DFT results

Calculations on rhombohedral O6 Te1 W1(10-11) surface (space group #148) (terminated by a half-occupied layer of Te over O) with r2SCAN yield an outward relaxation of surface Te atoms relative to the slab center of -0.34 angstrom.